{"formula": "vacancy on the Ga site near the interface of SiO2 on both polar surfaces of Al0.25Ga0.75N", "case": "IF 1, metal-face (0001) Al0.25Ga0.75N against SiO2, depth 5.8 Å in Al0.25Ga0.75N, NN: 4 N", "xc": "TASK", "remark": "one site in one model; the defect moves or rebonds away from this site; not converged with the cell's size; a broken-symmetry spin state; the same calculation in HSE06 missed its lab check", "ε(+2/0) − E_VBM, Al0.25Ga0.75N [eV]": 0.32}
{"formula": "nitrogen vacancy with an added fluorine atom near the interface of Si3N4 deposited on the polar faces of Al0.25Ga0.75N", "case": "1.4 Å from interface 1 on the Al0.25Ga0.75N side, metal-face Al0.25Ga0.75N(0001) in contact with Si3N4", "xc": "TASK", "remark": "one site in one model; the same calculation in HSE06 missed its lab check", "ε(+2/0) − E_VBM, Al0.25Ga0.75N [eV]": 2.53}
{"formula": "H interstitial near where Al2O3 meets the (0001) face of Al0.25Ga0.75N", "case": "2.4 Å into the Al0.25Ga0.75N from interface 2, the N face, (000-1), of Al0.25Ga0.75N against Al2O3, bonded to 1 N at charge +1, bonded to 2 Al + 1 Ga at charge -1", "xc": "r2SCAN", "remark": "one site in one model; one charge is only metastable; the same calculation in HSE06 missed its lab check", "ε(+1/0) − E_VBM, Al0.25Ga0.75N [eV]": 3.88}